Crystal & Space group & Functional & Heat of formation [eV per atom] \\
\hline
PtPdYCa & Amm2, no. 38 & r2SCAN & -0.99 \\
TaTmEu₂O₆ & C2/m, no. 12 & r2SCAN & -3.48 \\
lithium manganate(V) (Li₃MnO₄) & Pmn2₁, no. 31 & r2SCAN+U & -1.99 \\
Ga₂CuSr₈ & C2/m, no. 12 & r2SCAN & -0.14 \\
La2Mn3ZnGe4 & P-4m2 & r2SCAN & -0.63 \\
C₂₀H₈Cl₂N₄O₄ & P2₁/c, no. 14 & r2SCAN+rVV10 & -0.16 \\
W₄Ta₅ & I4/mmm, no. 139 & r2SCAN & -0.09 \\
Eu₅B₃O₉F & Pnma, no. 62 & r2SCAN & -3.12 \\
AlCuBa₂ & R3m, no. 160 & r2SCAN+rVV10 & -0.10 \\
Ac₄O₄Se₃ & Amm2, no. 38 & r2SCAN & -3.10 \\
Pd3Au2Zn & Cmmm & r2SCAN & -0.29 \\
NbTiLa₂N₅ & Cmc2₁, no. 36 & r2SCAN & -1.54 \\
Al₅Rh₆Si & Immm, no. 71 & r2SCAN & -1.07 \\
AgMgBa₂ & Amm2, no. 38 & r2SCAN & -0.12 \\
Ti₄Sc₃ & P6₃/m, no. 176 & r2SCAN & 0.08 \\
Zn₆Gd₂Ge₃ & P-62m, no. 189 & r2SCAN & -0.44 \\
Nb2Mn3Ir & P63/mmc & r2SCAN & -0.29 \\
potassium oxopentachlororhenate(V) (K₂ReOCl₅) & Pnma, no. 62 & r2SCAN+rVV10 & -1.68 \\
HoBaIO₆ & P312, no. 149 & r2SCAN & -2.09 \\
Ge₃H & R-3m, no. 166 & r2SCAN+rVV10 & 0.07 \\
Sc₅Ge₃C & P6₃/mcm, no. 193 & r2SCAN & -0.89 \\
Al₃PdSr & Pnma, no. 62 & r2SCAN & -0.54 \\
CuIrCa₄ & C2/c, no. 15 & r2SCAN & -0.21 \\
SnAuAg₆ & P-6m2, no. 187 & r2SCAN & -0.01 \\
Ba2PtSe & P4/mmm & r2SCAN+rVV10 & -1.52 \\
layered double perovskite SnCuLa₂O₆ & - & r2SCAN+U & -2.70 \\
Pu₃CdRb₄O₁₂ & Im-3m, no. 229 & r2SCAN & -2.41 \\
Al₄Ir₂CoLa & R-3m, no. 166 & r2SCAN & -0.79 \\
Ca3Pt8Sb & R3m & r2SCAN & -0.81 \\
Y10Ge3Si3 & P-62m & r2SCAN & -0.86 \\
AuPd₃La₂Sb₄ & P-4m2, no. 115 & r2SCAN & -0.88 \\
ZnCu₃Cs₂F₁₂ & R-3m, no. 166 & r2SCAN & -2.26 \\